1. Rb$_2$LiPa$_2$Se$_6$ (space group C2/m): HSE06 theoretical band gap 1.0 eV